DFT results

V4Mo2O13 (space group P1) by r2SCAN+U -> mass density 4.25 g/cm^3
Ca3Bi4 intermetallic (space group #63) by r2SCAN+rVV10 -> mass density 7.11 g/cm^3, ΔE vs. competing phases 48 meV per atom, atomisation energy per atom 3.17 eV per atom, density of states at the Fermi level 0.38 per eV per atom
K3ScV2O8 (space group P-3m1) by r2SCAN meta-GGA -> mass density 3.07 g/cm^3, ΔE vs. competing phases -32 meV per atom, atomisation energy per atom 5.53 eV per atom
Bi2O2(SO4) (space group #62) by r2SCAN+rVV10 -> mass density 7.90 g/cm^3, ΔE vs. competing phases 37 meV per atom, atomisation energy per atom 4.32 eV per atom
yttrium niobium nitride (YNb31N32) (space group #221) by r2SCAN meta-GGA -> mass density 8.19 g/cm^3, ΔE vs. competing phases 229 meV per atom, atomisation energy per atom 6.69 eV per atom, density of states at the Fermi level 0.47 per eV per atom
Sc4SiS3 (space group #139) by revTPSS -> mass density 3.47 g/cm^3, density of states at the Fermi level 0.36 per eV per atom
Hf2(CN2)N2 (space group #164) by r2SCAN meta-GGA -> mass density 8.21 g/cm^3, ΔE vs. competing phases -41 meV per atom, atomisation energy per atom 6.94 eV per atom
RuOs intermetallic (space group #187) by r2SCAN meta-GGA -> mass density 17.59 g/cm^3, ΔE vs. competing phases 3 meV per atom, atomisation energy per atom 7.22 eV per atom, density of states at the Fermi level 0.67 per eV per atom
zinc titanium nitride (ZnTi3N2) (space group #194) by r2SCAN meta-GGA -> mass density 5.53 g/cm^3, ΔE vs. competing phases 43 meV per atom, atomisation energy per atom 5.58 eV per atom, density of states at the Fermi level 0.38 per eV per atom
Ba4MgSi2N6 (space group #70) by r2SCAN meta-GGA -> mass density 5.18 g/cm^3, ΔE vs. competing phases -13 meV per atom, atomisation energy per atom 4.83 eV per atom
UO2(C3H12N2)(SO4)2·H2O (space group #13) by r2SCAN+rVV10 -> mass density 3.02 g/cm^3, ΔE vs. competing phases 73 meV per atom, atomisation energy per atom 4.41 eV per atom
titanium vanadium oxide (Ti2V2O7) (space group #12) by r2SCAN+U -> mass density 3.86 g/cm^3, ΔE vs. competing phases 89 meV per atom